First-principles data

Calculations on BiInTe2 (space group #160) with PBEsol yield a bulk modulus of 31 GPa. Calculations on In2Te5(I) (space group Cc) with rVV10 yield a bulk modulus of 21 GPa. Calculations on Zn2HfSnO6 (space group P21/c) with PBEsol yield a bulk modulus of 188 GPa. With PET-OMAD-S (machine-learned potential), we obtain for GeAs2 (germanium diarsenide) (space group #205) a bulk modulus of 65 GPa. With PET-OMAD-S (machine-learned potential), we obtain for orthorhombic InS (space group Pnnm) a bulk modulus of 32 GPa. With PET-OMat-S (machine-learned potential), we obtain for CoCu2Ru2 (space group #71) a bulk modulus of 195 GPa. Calculations on ScInSSe (space group R3m) with MACE-MPA-0 (machine-learned potential) yield a bulk modulus of 29 GPa. With PBEsol, we obtain for Y6P3Te2S (space group #12) a bulk modulus of 83 GPa. Calculations on ZnCu2GeS3Te (space group #8) with PBEsol yield a bulk modulus of 75 GPa. Calculations on InPd6Ti (space group #123) with PBEsol yield a bulk modulus of 187 GPa. With PET-OMAD-S (machine-learned potential), we obtain for Au3Cd2 (space group I4/mmm) (remark: doubtful: it relaxed to a cell whose proportions differ from the given one's by over 8%) a bulk modulus of 119 GPa. With MACE-MPA-0 (machine-learned potential), we obtain for AgBa2O3 (space group #71) a bulk modulus of 73 GPa. With PET-OMat-S (machine-learned potential), we obtain for Ca2Mn2Rh2As3P (space group C2) a bulk modulus of 76 GPa. Calculations on AuNa4HCl2 (space group #10) with MACE-MPA-0 (machine-learned potential) yield a bulk modulus of 21 GPa. With PET-OMAD-S (machine-learned potential), we obtain for Al3RhIrMo3 (space group #156) a bulk modulus of 200 GPa. Calculations on NiSr (space group #194) with HSE03 yield a bulk modulus of 41 GPa.